{"compound": "SrZnNBr", "space_group": "#166", "method": "DD-PBE0", "theoretical E_gap [eV]": 2.46}